First-principles data

When an O atom (bonded to 2 In and 1 Zn; to 2 In and 1 Ga without the defect; 1.54 Å from the defect) at an O vacancy (charge +2; the missing O was bonded to 2 In and 1 Zn; nearest metals Zn at 1.9 Å, In at 1.9 Å, In at 2.3 Å, In at 3.1 Å and In at 3.2 Å) in amorphous multicomponent oxide with In, Ga and Zn cations in a mole ratio of 4:1:1 is calculated with r2SCAN (remark: such values missed their lab check; a learned potential made the glass; the sign means little, as η is near 1), the nuclear quadrupole coupling constant C_Q of ¹⁷O is 5.10 MHz and the electric-field-gradient (EFG) asymmetry η is 0.97.
We ran r2SCAN on an O atom (bonded to 2 Ga and 1 Zn at 1.80 to 2.02 Å) in amorphous Ga-Zn oxide (Ga:Zn = 1:2) (defect-free, quenched sample 4) (remark: such values missed their lab check; a learned potential made the glass) and found that its nuclear quadrupole coupling constant C_Q of ¹⁷O is 5.12 MHz and its electric-field-gradient (EFG) asymmetry η is 0.62.
We ran r2SCAN on an O atom (bonded to 4 Zn at 1.94 to 1.99 Å) in amorphous multicomponent oxide with In, Ga and Zn cations in a mole ratio of 1:1:4 (defect-free quenched configuration #6) (remark: such values missed their lab check; a learned potential made the glass; the sign means little, as η is near 1) and found that its nuclear quadrupole coupling constant C_Q of ¹⁷O is -2.02 MHz and its electric-field-gradient (EFG) asymmetry η is 0.94.
We ran LAK on r2SCAN geometries on an O atom (bonded to 2 In and 1 Ga; to 2 In and 2 Ga without the defect; 2.18 Å from the defect) at an O vacancy (charge +2; the missing O was bonded to 1 In and 2 Ga; nearest metals In at 1.9 Å, Ga at 2.2 Å, Ga at 2.7 Å, Ga at 3.4 Å and Ga at 3.5 Å) in amorphous In-Ga-Zn oxide (In:Ga:Zn = 3:2:1) (remark: such values missed their lab check; a learned potential made the glass; includes a lasting rearrangement of the glass) and found that its nuclear quadrupole coupling constant C_Q of ¹⁷O is 4.33 MHz.
We ran HSE06 on r2SCAN geometries on an O atom (bonded to 3 In; 2.78 Å from the defect) at interstitial H (charge -1; as a hydroxyl; nearest metals In at 2.6 Å, In at 2.7 Å, In at 2.7 Å, In at 2.9 Å and In at 2.9 Å) in In2O3 in the amorphous state (remark: such values missed their lab check; a learned potential made the glass; metals trap two of the electrons, and in HSE06 such forms are almost never as stable as charge +1; includes a lasting rearrangement of the glass) and found that its nuclear quadrupole coupling constant C_Q of ¹⁷O is 2.50 MHz.
When an O atom (bonded to 1 In and 2 Ga at 1.89 to 2.11 Å) in amorphous In-Ga oxide (In:Ga = 2:1) (defect-free, quenched sample 8) is calculated with HSE06 on r2SCAN geometries (remark: such values missed their lab check; a learned potential made the glass), the nuclear quadrupole coupling constant C_Q of ¹⁷O is 4.67 MHz.
When an O atom (bonded to 1 In and 3 Zn at 1.98 to 2.16 Å) in amorphous oxide of In and Zn in the atomic ratio 1:3 (defect-free quenched configuration #5) is calculated with HSE06 on r2SCAN geometries (remark: such values missed their lab check; a learned potential made the glass), the nuclear quadrupole coupling constant C_Q of ¹⁷O is -2.09 MHz.
We ran r2SCAN on an O atom (bonded to 2 Ga and 1 Zn at 1.85 to 2.00 Å) in amorphous oxide of Ga and Zn in the atomic ratio 1:1 (defect-free quenched configuration #8) (remark: such values missed their lab check; a learned potential made the glass) and found that its nuclear quadrupole coupling constant C_Q of ¹⁷O is 5.33 MHz and its electric-field-gradient (EFG) asymmetry η is 0.74.
We ran HSE06 on r2SCAN geometries on an O atom (bonded to 4 Ga at 1.85 to 2.13 Å) (the lower in coupling of 2 such) in amorphous Ga-Zn oxide (Ga:Zn = 5:1) (defect-free, quenched sample 8) (remark: such values missed their lab check; a learned potential made the glass) and found that its nuclear quadrupole coupling constant C_Q of ¹⁷O is -3.03 MHz.
When an O atom (bonded to 3 In and 1 Zn; 3.29 Å from the defect) at an O vacancy holding one H (charge +1; as H on metal; the missing O was bonded to 1 In and 3 Zn; nearest metals Zn at 1.7 Å, In at 1.9 Å, Zn at 2.2 Å, Zn at 2.7 Å and In at 3.3 Å) in amorphous In-Zn oxide (In:Zn = 1:2) is calculated with LAK on r2SCAN geometries (remark: such values missed their lab check; a learned potential made the glass), the nuclear quadrupole coupling constant C_Q of ¹⁷O is -2.48 MHz.
When an O atom (bonded to 3 Ga; 2.72 Å from the defect) at an O vacancy (charge 0; the missing O was bonded to 4 Ga; nearest metals Ga at 1.9 Å, Ga at 1.9 Å, Ga at 2.4 Å, Ga at 2.8 Å and Ga at 3.1 Å) in amorphous oxide of In and Ga in the atomic ratio 1:5 is calculated with r2SCAN (remark: such values missed their lab check; a learned potential made the glass; includes a lasting rearrangement of the glass), the nuclear quadrupole coupling constant C_Q of ¹⁷O is 6.92 MHz and the electric-field-gradient (EFG) asymmetry η is 0.26.
When an O atom (bonded to 1 In, 2 Ga and 1 Zn; to 1 In, 1 Ga and 1 Zn without the defect; 3.30 Å from the defect) at interstitial H (charge +1; as a hydroxyl; nearest metals Ga at 2.6 Å, Ga at 2.6 Å, In at 2.7 Å, Zn at 2.8 Å and Ga at 2.8 Å) in amorphous In-Ga-Zn oxide (In:Ga:Zn = 2:3:1) is calculated with LAK on r2SCAN geometries (remark: such values missed their lab check; a learned potential made the glass; includes a lasting rearrangement of the glass), the nuclear quadrupole coupling constant C_Q of ¹⁷O is -2.52 MHz.
When an O atom (bonded to 4 In; 3.99 Å from the defect) at interstitial H (charge +1; as a hydroxyl; nearest metals Zn at 2.4 Å, In at 2.6 Å, Zn at 2.7 Å, In at 2.7 Å and In at 2.8 Å) in amorphous oxide of In and Zn in the atomic ratio 5:1 is calculated with HSE06 on r2SCAN geometries (remark: such values missed their lab check; a learned potential made the glass; the sign means little, as η is near 1), the nuclear quadrupole coupling constant C_Q of ¹⁷O is -1.84 MHz.
We ran LAK on r2SCAN geometries on an O atom (bonded to 2 In, 1 Ga and 1 Zn; 3.99 Å from the defect) at interstitial H (charge -1; as H on metal; nearest metals In at 1.8 Å, In at 2.0 Å, Ga at 3.2 Å, Zn at 3.3 Å and Ga at 3.5 Å) in amorphous multicomponent oxide with In, Ga and Zn cations in a mole ratio of 3:1:1 (remark: such values missed their lab check; a learned potential made the glass; usually not the lowest form at this charge) and found that its nuclear quadrupole coupling constant C_Q of ¹⁷O is 2.32 MHz.
When an O atom (bonded to 2 In and 2 Zn; 2.93 Å from the defect) at interstitial H (charge -1; as a hydroxyl; nearest metals In at 2.6 Å, Zn at 2.6 Å, Zn at 2.6 Å, In at 2.7 Å and In at 2.8 Å) in amorphous In-Ga-Zn oxide (In:Ga:Zn = 2:1:2) is calculated with HSE06 on r2SCAN geometries (remark: such values missed their lab check; a learned potential made the glass; it may ionize in a larger cell; metals trap two of the electrons, and in HSE06 such forms are almost never as stable as charge +1), the nuclear quadrupole coupling constant C_Q of ¹⁷O is 2.16 MHz.
When an O atom (bonded to 3 Ga at 1.84 to 1.94 Å) in amorphous In-Ga oxide (In:Ga = 1:1) (defect-free, quenched sample 5) is calculated with r2SCAN (remark: such values missed their lab check; a learned potential made the glass), the nuclear quadrupole coupling constant C_Q of ¹⁷O is 5.89 MHz and the electric-field-gradient (EFG) asymmetry η is 0.50.
When an O atom (bonded to 3 In and 1 Zn; 3.33 Å from the defect) at an O vacancy holding one H (charge +1; as H on metal; the missing O was bonded to 1 Ga and 2 Zn; nearest metals Ga at 1.8 Å, Zn at 1.9 Å, Zn at 2.1 Å, Zn at 2.9 Å and Ga at 3.3 Å) in amorphous In-Ga-Zn oxide (In:Ga:Zn = 2:1:3) is calculated with LAK on r2SCAN geometries (remark: such values missed their lab check; a learned potential made the glass), the nuclear quadrupole coupling constant C_Q of ¹⁷O is 3.09 MHz.
When an O atom (bonded to 3 In at 2.07 to 2.10 Å) in amorphous In-Ga-Zn oxide (In:Ga:Zn = 10:1:1) (defect-free, quenched sample 5) is calculated with r2SCAN (remark: such values missed their lab check; a learned potential made the glass), the nuclear quadrupole coupling constant C_Q of ¹⁷O is 5.57 MHz and the electric-field-gradient (EFG) asymmetry η is 0.14.
We ran LAK on r2SCAN geometries on an O atom (bonded to 1 In and 2 Ga; 3.11 Å from the defect) at an O vacancy holding two H (charge +2; as one H on metal and a hydroxyl; the missing O was bonded to 2 Ga; nearest metals Ga at 1.8 Å, Ga at 2.0 Å, Ga at 2.7 Å, In at 3.3 Å and In at 3.5 Å) in amorphous oxide of In and Ga in the atomic ratio 1:2 (remark: such values missed their lab check; a learned potential made the glass) and found that its nuclear quadrupole coupling constant C_Q of ¹⁷O is 4.91 MHz.
We ran HSE06 on r2SCAN geometries on an O atom (bonded to 3 In and 1 Zn; 2.14 Å from the defect) at an O vacancy (charge +2; the missing O was bonded to 3 In and 1 Zn; nearest metals In at 2.0 Å, Zn at 2.2 Å, In at 2.4 Å, In at 2.5 Å and In at 3.5 Å) in amorphous oxide of In and Zn in the atomic ratio 1:1 (remark: such values missed their lab check; a learned potential made the glass) and found that its nuclear quadrupole coupling constant C_Q of ¹⁷O is -3.54 MHz.
We ran r2SCAN on an O atom (bonded to 4 In; 2.47 Å from the defect) at interstitial H (charge +1; as a hydroxyl; nearest metals In at 2.4 Å, In at 2.6 Å, In at 2.6 Å, In at 2.8 Å and In at 2.9 Å) in amorphous In-Ga oxide (In:Ga = 3:1) (remark: such values missed their lab check; a learned potential made the glass) and found that its nuclear quadrupole coupling constant C_Q of ¹⁷O is -1.94 MHz and its electric-field-gradient (EFG) asymmetry η is 0.49.
We ran r2SCAN on an O atom (bonded to 2 In and 2 Zn at 1.95 to 2.24 Å) in amorphous In-Zn oxide (In:Zn = 2:1) (defect-free, quenched sample 5) (remark: such values missed their lab check; a learned potential made the glass) and found that its nuclear quadrupole coupling constant C_Q of ¹⁷O is 2.62 MHz and its electric-field-gradient (EFG) asymmetry η is 0.64.
We ran LAK on r2SCAN geometries on an O atom (bonded to 2 In and 1 Ga; 3.51 Å from the defect) at an O vacancy with one H 2.1 Å away (charge -1; as H on metal; the missing O was bonded to 1 Ga and 2 Zn; the metals nearest to the vacant site are Zn at 1.4 Å, Ga at 1.6 Å, Zn at 2.8 Å, Zn at 3.4 Å and Zn at 3.6 Å) in InGaZnO4 in the amorphous state (remark: such values missed their lab check; a learned potential made the glass; metals trap two of the electrons, and in HSE06 such forms are almost never as stable as charge +1) and found that its nuclear quadrupole coupling constant C_Q of ¹⁷O is 5.02 MHz.
We ran HSE06 on r2SCAN geometries on an O atom (bonded to 3 Ga; 2.93 Å from the defect) at an O vacancy holding two H (charge +2; as one H on metal and a hydroxyl; the missing O was bonded to 3 Ga; nearest metals Ga at 1.8 Å, Ga at 1.8 Å, Ga at 2.3 Å, Ga at 2.9 Å and Ga at 3.3 Å) in Ga2O3 in the amorphous state (remark: such values missed their lab check; a learned potential made the glass) and found that its nuclear quadrupole coupling constant C_Q of ¹⁷O is 5.63 MHz.